At the r2SCAN+rVV10 level, the ligand transfer F* + AlCl(CH3)2 → Cl* + AlF(CH3)2, which hands Cl to a top Zr atom (originally bonded to 6 F) on amorphous ZrF4 (periodic surface cell, 1.39 nm² in area) (remark: one site of one small amorphous model) shows a TS Bader partial charge on the reacting F atom of -0.86 e, a TS Bader partial charge on the reacting Zr atom of 2.83 e, a TS Bader partial charge on the reacting Al atom of 2.40 e and a TS Bader partial charge on the reacting Cl atom of -0.62 e.